{"formula": "(11-20)-oriented Hf3 N3 Zr1 surface", "sg": "R3m", "case": "6.4 Å film", "xc": "SevenNet-0 (machine-learned potential)", "γ_surf [J/m²]": 1.60}
{"formula": "(100)-oriented Mg1 Rb1 Sb1 surface", "sg": "P4/nmm", "case": "12.1 Å film", "xc": "LDA", "γ_surf [J/m²]": 0.52}
{"formula": "(110)-oriented Al1 Pd2 Zr3 surface", "sg": "P4/mmm", "case": "8.5 Å film", "xc": "PBEsol", "γ_surf [J/m²]": 1.75}
{"formula": "(110)-oriented Au1 Cu2 Zn1 surface", "sg": "Pmm2", "case": "6.5 Å film", "xc": "PBEsol", "γ_surf [J/m²]": 1.22}
{"formula": "(100)-oriented Sb1 Sc4 Te3 surface", "sg": "I4/mmm", "case": "11.6 Å film", "xc": "HSE06", "remark": "doubtful: it includes the strain energy of another functional's geometry", "γ_surf [J/m²]": 0.32}
{"formula": "(110)-oriented Cu1 Ti3 surface", "sg": "P4/mmm", "case": "8.1 Å film", "xc": "HSE06", "remark": "doubtful: it includes the strain energy of another functional's geometry", "γ_surf [J/m²]": 2.02}
{"formula": "RuPtO4", "sg": "P21/c", "case": "(010) surface, 9.0 Å film", "xc": "MACE-MPA-0 (machine-learned potential)", "γ_surf [J/m²]": 1.23}
{"formula": "Sc2S3 (scandium sesquisulfide)", "sg": "C2/c", "case": "(010) slab, 10.8 Å film", "xc": "N12", "remark": "doubtful: it includes the strain energy of another functional's geometry", "γ_surf [J/m²]": 0.35}
{"formula": "(10-11)-oriented Ca3 Mg4 Y2 surface", "sg": "P-3m1", "case": "12.9 Å film", "xc": "r2SCAN", "γ_surf [J/m²]": 0.81}
{"formula": "(100)-oriented Ag1 Al1 Cu1 surface", "sg": "I4mm", "case": "6.3 Å film", "xc": "EAM (force field)", "γ_surf [J/m²]": 1.27}
{"formula": "CaIrO3", "sg": "Pnma", "case": "(001) surface, 5.3 Å film", "xc": "SevenNet-l3i5 (machine-learned potential)", "γ_surf [J/m²]": 1.07}
{"formula": "Sc3As2S", "sg": "P-3m1", "case": "(10-10) surface, 9.8 Å film", "xc": "PBEsol", "γ_surf [J/m²]": 1.96}
{"formula": "(11-20)-oriented Au1 Nb1 Se2 surface", "sg": "P63/mmc", "case": "8.5 Å film", "xc": "optB88-vdW", "remark": "doubtful: it includes the strain energy of another functional's geometry", "γ_surf [J/m²]": 1.04}
{"formula": "AgSnBi", "sg": "I4mm", "case": "(100) surface, 6.7 Å film", "xc": "HISS", "remark": "doubtful: it includes the strain energy of another functional's geometry", "γ_surf [J/m²]": 0.42}
{"formula": "(100)-oriented Mg2 Pt1 Si1 Sr1 surface", "sg": "I4mm", "case": "8.8 Å film", "xc": "r2SCAN", "γ_surf [J/m²]": 1.07}
{"formula": "Cr (chromium metal)", "sg": "Im-3m", "case": "(311) slab, 3.8 Å film", "xc": "MACE-MPA-0 (machine-learned potential)", "γ_surf [J/m²]": 3.28, "lab value": "Cr (Im-3m): mean surface energy = 2.3 J/m² (solid-vapor, at the melting point)"}
{"formula": "(110)-oriented Ca1 Ir1 Y1 surface", "sg": "F-43m", "case": "11.9 Å film", "xc": "N12-SX", "remark": "doubtful: it includes the strain energy of another functional's geometry", "γ_surf [J/m²]": 0.95}
{"formula": "(001)-oriented Al1 Cu2 surface", "sg": "I41/amd", "case": "5.6 Å film", "xc": "r2SCAN+D3(BJ)-ATM", "γ_surf [J/m²]": 1.86}
{"formula": "Hf2Ni2Zn3", "sg": "C2/m", "case": "(001) surface, 11.6 Å film", "xc": "HSE06", "remark": "doubtful: it includes the strain energy of another functional's geometry", "γ_surf [J/m²]": 1.58}
{"formula": "(11-20)-oriented Be2 Se5 Zn3 surface", "sg": "R3m", "case": "3.8 Å film", "xc": "vdW-DF2", "remark": "doubtful: it includes the strain energy of another functional's geometry", "γ_surf [J/m²]": 0.23}
{"formula": "(110)-oriented Ga1 In2 N5 Sc2 surface", "sg": "C2/m", "case": "12.1 Å film", "xc": "SevenNet-l3i5 (machine-learned potential)", "γ_surf [J/m²]": 1.44}
{"formula": "(100)-oriented Pd4 Pt1 Ta2 surface", "sg": "C2/m", "case": "8.9 Å film", "xc": "LDA", "remark": "doubtful: it includes the strain energy of another functional's geometry", "γ_surf [J/m²]": 2.69}
{"formula": "(11-20)-oriented In1 Sc1 Se2 surface", "sg": "R-3m", "case": "9.6 Å film", "xc": "LDA", "remark": "doubtful: it includes the strain energy of another functional's geometry", "γ_surf [J/m²]": 0.75}
{"formula": "(10-10)-oriented Ag2 La1 Li1 P2 surface", "sg": "P-3m1", "case": "7.4 Å film", "xc": "HSE06", "remark": "doubtful: it includes the strain energy of another functional's geometry", "γ_surf [J/m²]": 1.16}
{"formula": "(100)-oriented Ge1 La1 Ta1 surface", "sg": "P4/nmm", "case": "8.1 Å film", "xc": "PBEsol", "γ_surf [J/m²]": 1.62}
{"formula": "(10-10)-oriented Al4 Mg1 Y1 surface", "sg": "P-3m1", "case": "14.3 Å film", "xc": "PBEsol", "γ_surf [J/m²]": 1.13}
{"formula": "Ti2WAl", "sg": "Fm-3m", "case": "(110) surface, 8.9 Å film", "xc": "PET-OMAD-S (machine-learned potential)", "γ_surf [J/m²]": 2.18}
{"formula": "(11-20)-oriented Mg2 Pd3 Sb1 surface", "sg": "P-3m1", "case": "9.1 Å film", "xc": "PET-MAD-S 1.6 (machine-learned potential)", "γ_surf [J/m²]": 0.90}
{"formula": "(010)-oriented O7 Sc2 Zr2 surface", "sg": "C2/m", "case": "13.3 Å film", "xc": "HSE12", "remark": "doubtful: it includes the strain energy of another functional's geometry", "γ_surf [J/m²]": 1.12}
{"formula": "(100)-oriented Al2 Ge1 Sn1 Sr3 surface", "sg": "Imm2", "case": "10.8 Å film", "xc": "r2SCAN+D3(BJ)-ATM", "γ_surf [J/m²]": 1.01}
{"formula": "(11-20)-oriented Ba2 Ir1 Ni1 Zn6 surface", "sg": "R-3m", "case": "6.6 Å film", "xc": "r2SCAN+rVV10", "remark": "doubtful: it includes the strain energy of another functional's geometry", "γ_surf [J/m²]": 1.16}
{"formula": "SrS3 (strontium trisulfide)", "sg": "P-421m", "case": "(100) slab, 6.7 Å film", "xc": "r2SCAN", "γ_surf [J/m²]": 0.35}